DFT results

formula & space group & case & method & remark & valence band maximum below the vacuum level [eV] & measured \\
\hline
V3MoO6 & R3 & (10-11) surface, ending in O over V, O and V, from the bulk band edges & r2SCAN+U & - & 4.87 & - \\
(0 0 1)-oriented TiWO$_4$ surface & P2/m & outermost layer O, subsurface Ti, O, O, Ti, O, O and W, from the bulk band edges & DFT-HSE06 & - & 5.74 & - \\
Ba2Pd(AsO4)2 & C2/m & (20-1) surface, ending in Ba over O, from the bulk band edges & DFT-r2SCAN & - & 4.55 & - \\
(0 0 1)-oriented Ca$_3$AlSb$_3$ surface & Pnma & outermost layer Ca, subsurface CaSb, from the bulk band edges & r2SCAN+rVV10 & - & 2.69 & - \\
(0 1 0)-oriented SnVO$_4$ surface & Cmmm & outermost layer O, subsurface SnVO$_2$, from the bulk band edges & DFT-HSE06 & - & 7.47 & - \\
(1 1 1)-oriented CsC$_2$O$_2$ surface & C2/m & outermost layer O, subsurface C, from the bulk band edges & DFT-HSE06 & - & 5.32 & - \\
(01-12)-oriented cadmium sulfide surface & R3m & outermost layer half a plane of S, subsurface Cd and Cd, from the bulk band edges & DFT-HSE06 & - & 6.97 & CdS (phase not stated): ionisation energy 7.26 eV (photothreshold) \\
(10-10)-oriented CaIr$_2$P$_2$ surface & P3$_2$21 & outermost layer P, subsurface Ca, from the bulk band edges & DFT-HSE06 & - & 3.96 & - \\
(0 0 1)-oriented barium tungstate-II surface & - & outermost layer O, subsurface 2 O, from the bulk band edges & DFT-HSE06 & - & 6.69 & - \\
DyPtSb & F-43m & (311) surface, ending in half a plane of Pt over Sb, from the bulk band edges & DFT-r2SCAN & 4f levels left out & 4.33 & - \\
(1 0 1)-oriented Cu$_2$GaAlSe$_4$ surface & I-4 & outermost layer Cu, subsurface Se, Cu, Se and Al, from the bulk band edges & DFT-HSE06 & - & 5.71 & - \\
(1 0 0)-oriented bismuth tungstate surface & Aea2 & outermost layer half a plane of O, subsurface O, from the bulk band edges & DFT-HSE06 & - & 7.89 & - \\
(1 0 1)-oriented Cu$_2$MgGeSe$_4$ surface & I-42m & outermost layer Cu, subsurface Se, from the bulk band edges & DFT-r2SCAN & - & 5.45 & - \\
(1 1 0)-oriented barium magnesium fluoride surface & Cmc2$_1$ & outermost layer F, subsurface Mg, from the bulk band edges & DFT-r2SCAN & - & 8.53 & - \\
(0 0 1)-oriented BaAu$_2$S$_2$ surface & I4$_1$/amd & outermost layer half a plane of Au, subsurface BaS$_2$, from the bulk band edges & DFT-HSE06 & - & 5.09 & - \\
(3 3 1)-oriented vacancy-ordered double perovskite rubidium hexachloropalladate surface & - & outermost layer 2 Cl, subsurface RbCl, from the bulk band edges & DFT-HSE06 & - & 8.04 & - \\
RhSbP & P21/c & (100) surface, ending in Sb over Rh, from the bulk band edges & DFT-HSE06 & - & 5.00 & - \\
TiVF6 & Fm-3m & (110) surface, ending in 2 F over TiVF2, from the bulk band edges & r2SCAN+U & - & 5.43 & - \\
(1 0 0)-oriented BaHf$_2$O$_5$ surface & C2/m & outermost layer O, subsurface HfO, from the bulk band edges & DFT-HSE06 & - & 6.18 & - \\
NiNb2O6 & Pbcn & (100) surface, ending in half a plane of Ni over O, from the bulk band edges & DFT-HSE06 & - & 6.57 & - \\
(1 0 -2)-oriented γ0-lithium zinc silicate surface & - & outermost layer Li, subsurface O, from the bulk band edges & DFT-r2SCAN & - & 6.15 & - \\
(0 1 0)-oriented Ba$_2$YInTe$_5$ surface & Cmc2$_1$ & outermost layer Te, subsurface Te, from the bulk band edges & r2SCAN+rVV10 & - & 5.59 & - \\
Ag2Ga2Se3S & C2 & (20-1) surface, ending in Se over Ga, from the bulk band edges & DFT-r2SCAN & - & 5.83 & - \\
(1 0 1)-oriented Zn$_2$SnGeP$_4$ surface & I-4 & outermost layer half a plane of P, subsurface Zn, from the bulk band edges & DFT-r2SCAN & - & 4.90 & - \\